Task: estimate the rVV10 result for Ag replacing Sn (Ag_Sn) in 4H-SnS2 (substitution level 1/8).
Answer: substitutional energy 2.4 eV

Task: estimate the PET-OMat-S (machine-learned potential) result for the (11-20) face of La2CoRhO6 (space group R-3, No. 148) (8.4 Å thin film).
Answer: specific surface energy 1.0 J m⁻²

Task: estimate the DFT (PBEsol) result for Pd replacing Pt (Pd_Pt) in IrPtGe (space group F-43m, No. 216) (substitution level 1/8).
Answer: density of states within about 0.4 eV of the Fermi energy 0.344 states/eV per atom

Q: What does HSEsol give for a neutral N-on-Zn antisite in Mn6ZnGeN2 (space group P4/mmm) (40-atom cell)?
A: The net spin magnetisation per cell is 92.91 μ_B and the largest atomic spin magnetic moment is 3.814 μ_B.

Q: What does DFT (PBEsol) give for CrFe3Co8 (space group Cm, No. 8) (remark: doubtful)?
A: The mean separation ⟨d⟩ between chromium and its 12 closest neighbors is 2.454 Å and the mean separation ⟨d⟩ between iron and its 12 closest neighbors is 2.456 Å.

Task: estimate the hybrid DFT (HSE06) result for the (101) face of KRh2P2 (space group I4/mmm, No. 139) (3.7 Å thin film) (remark: doubtful: it includes the strain energy of another functional's geometry).
Answer: specific surface energy 1.0 J m⁻²

Q: What does DFT (PBEsol) give for the (100) face of KLiCrO4 (space group I-4, No. 82) (13.8 Å thin film)?
A: The E_vac − E_CBM is 3.8 eV.

Q: What does DFT (PBEsol) give for ErNi2P2 (space group I4/mmm, No. 139)?
A: The density of states within about 0.4 eV of the Fermi energy is 1.245 states/eV per atom, the degree of spin polarisation around EF is -70.03 % and the largest atomic spin magnetic moment is 2.540 μ_B.